{"formula": "gaseous SiFBr", "case": "name: bromofluorosilylene", "xc": "binary-encounter-Bethe (BEB) theory on G0W0 levels//ωB97X-D3(BJ)", "remark": "not checked against measurements", "electron-impact ionization rate coefficient (Maxwellian electrons, kT = 2 eV) [m³/s]": 2.4e-16, "electron-impact ionization rate coefficient (Maxwellian electrons, kT = 3 eV) [m³/s]": 2e-15, "electron-impact ionization rate coefficient (Maxwellian electrons, kT = 5 eV) [m³/s]": 1.3e-14, "electron-impact ionization rate coefficient (Maxwellian electrons, kT = 10 eV) [m³/s]": 6.3e-14}
{"formula": "gaseous BH2", "case": "name: boron dihydride", "xc": "binary-encounter-Bethe (BEB) theory on G0W0 levels//ωB97X-D3(BJ)", "remark": "not checked against measurements", "electron-impact ionization rate coefficient (Maxwellian electrons, kT = 2 eV) [m³/s]": 1.5e-16, "electron-impact ionization rate coefficient (Maxwellian electrons, kT = 3 eV) [m³/s]": 9.7e-16, "electron-impact ionization rate coefficient (Maxwellian electrons, kT = 5 eV) [m³/s]": 5.4e-15, "electron-impact ionization rate coefficient (Maxwellian electrons, kT = 10 eV) [m³/s]": 2.5e-14}